DFT results

We ran r²SCAN on a neutral N vacancy in ZnZr8N4 (I4/m) and found that its change in total supercell magnetisation on introducing a vacancy is 0.00 μB.
When a neutral oxygen vacancy in Cd2AlTaO6 (P21/c, No. 14) is calculated with r²SCAN, the change in total supercell magnetisation on introducing a vacancy is 0.00 μB.
We ran r²SCAN on a neutral tin vacancy in ScPdSn (F-43m, No. 216) and found that its change in total supercell magnetisation on introducing a vacancy is 0.00 μB.
We ran r²SCAN+rVV10 on a neutral indium vacancy in LiIn5Se4S4 (P-42m, No. 111) and found that its change in total supercell magnetisation on introducing a vacancy is 1 μB.
We ran r²SCAN on a neutral oxygen vacancy in RuTaO5 (P2/c, No. 13) and found that its change in total supercell magnetisation on introducing a vacancy is 0.00 μB.
When a neutral oxygen vacancy in NiTa2O6 (Pbcn, No. 60) is calculated with r²SCAN+U, the change in total supercell magnetisation on introducing a vacancy is 0.64 μB.
We ran r²SCAN on a neutral cadmium vacancy in ordered Mg0.5Cd0.5S (P-4m2, No. 115) and found that its change in total supercell magnetisation on introducing a vacancy is 0.00 μB.
When a neutral bismuth vacancy in TlBiS2 (R-3m, No. 166) is calculated with r²SCAN+rVV10, the change in total supercell magnetisation on introducing a vacancy is 0.00 μB.
We ran r²SCAN+rVV10 on a neutral S vacancy in Ca3CdZnAs2S2 (R-3m) and found that its change in total supercell magnetisation on introducing a vacancy is 0.00 μB.
When a neutral tellurium vacancy in Ag2HgGeTeS3 (Cm, No. 8) is calculated with r²SCAN+rVV10, the change in total supercell magnetisation on introducing a vacancy is 0.00 μB.
We ran r²SCAN on a neutral oxygen vacancy in cubic double perovskite Ba2YNbO6 and found that its change in total supercell magnetisation on introducing a vacancy is 0.00 μB.
When a neutral oxygen vacancy in CaAg2O4 (I41/a, No. 88) is calculated with r²SCAN, the change in total supercell magnetisation on introducing a vacancy is 0.00 μB.
When a neutral silver vacancy in BaAgScTe3 (Cmcm, No. 63) is calculated with r²SCAN, the change in total supercell magnetisation on introducing a vacancy is 0.00 μB.
We ran r²SCAN on a neutral oxygen vacancy in BiRe2O6 (C2/c, No. 15) and found that its change in total supercell magnetisation on introducing a vacancy is 0.12 μB.
We ran r²SCAN+U on a neutral oxygen vacancy in Ti24Ta2O53 (C2, No. 5) and found that its change in total supercell magnetisation on introducing a vacancy is 0.00 μB.
When a neutral niobium vacancy in NbCl5 (C2/m, No. 12) is calculated with r²SCAN+rVV10, the change in total supercell magnetisation on introducing a vacancy is 1 μB.